DFT results

Formula; Symmetry; observed; Functional; Result
Rb2BaCr2O8 (rubidium barium chromium oxide); R-3m; -; r2SCAN; "energy above the convex hull 0.0 meV per atom; crystal binding energy relative to isolated atoms 4.92 eV per atom; D_calc 4.16 g/cm3"
La3MnAlS7 (lanthanum manganese aluminum sulfide); P6_3; -; r2SCAN; "energy above the convex hull 0.0 meV per atom; crystal binding energy relative to isolated atoms 5.34 eV per atom; D_calc 4.34 g/cm3"
Ag2CdZn3Ga2S8; P1; -; r2SCAN; "energy above the convex hull 8 meV per atom; crystal binding energy relative to isolated atoms 3.31 eV per atom; D_calc 4.50 g/cm3"
Ga2Te3 (gallium telluride); Cc; "Ga2Te3 (F-43m): cohesive energy = 3.04 eV per atom (heats of formation); Ga2Te3 (α, F-43m): density = 5.57 g/cm³ (300 K), formation enthalpy = -239 kJ/mol, or -0.495 eV/atom"; r2SCAN+rVV10; "energy above the convex hull 0.0 meV per atom; crystal binding energy relative to isolated atoms 3.10 eV per atom; D_calc 5.56 g/cm3; heat of formation with spin-orbit effects included -0.375 eV per atom"